| formula | space group | system | theory | result |
|---|---|---|---|---|
| ZnSnP$_2$ | R-3m | - | r2SCAN+rVV10 | volume 22.3 Å³ per atom |
| HfMnCo$_4$ | F-43m | double counting: fixed, kelvin: 600 | r2SCAN+DMFT at 600 K with a fixed double counting | magnetic ions' share of the states at the poorer edge of the gap by DMFT, taken as 0 if there is no gap or a wide band sets it 0.00 % |
| Cu$_2$B$_2$O$_5$ | P-1 | - | HSE06 | largest atomic moment 0.78 μB; magnetisation 0.00 T; lead of parallel spins over the best other order -3 meV per magnetic atom |
| Mg$_3$In$_{28}$CrN$_{32}$ | P1 | (010) surface plane, spin-unpolarized | r2SCAN | surface energy 1.32 J/m² |
| MnCo$_3$Al$_4$ | R-3m | - | r2SCAN | bulk modulus 156 GPa |
| NaPd$_3$AsP$_5$ | Cc | - | r2SCAN | volume 17.6 Å³ per atom |
| Tb$_2$Hf$_2$O$_7$ | Ama2 | - | HSE06 | volume 13.0 Å³ per atom |
| MgHg$_4$SeS$_4$ | I-4 | - | r2SCAN | density 6.62 g/cm³; energy above competing phases 35 meV/atom; cohesive energy 2.29 eV/atom |
| Mn$_4$CoCSb$_4$ | I4/m | - | r2SCAN | volume 19.2 Å³ per atom |
| Fe$_2$GaV$_3$O$_{12}$ | Cmcm | - | r2SCAN+U | bulk modulus 104 GPa |
| Pb$_2$ZrO$_4$ | P4$_2$/mbc | - | HSE06 | net magnetic moment 0.00 μB per atom |
| CsScO$_2$ | R-3m | - | r2SCAN+rVV10 | bulk modulus 106 GPa |
| Cs$_2$CoF$_6$ | Fm-3m | neutral Co vacancy, μ_Co at the Co-rich limit | r2SCAN+U | formation energy 10.80 eV |
| Ca(BF$_4$)$_2$ | I-4m2 | ion: Mn2+ | r2SCAN+U, scaled to measurement | energy of Mn²⁺'s emission from r2SCAN+U 2.80 eV |
| Mg2HfZrO6 | R3 | - | r2SCAN | net magnetic moment 0.00 μB per atom |
| LaAg35 | P-6m2 | - | r2SCAN | formation energy 0.01 eV per atom |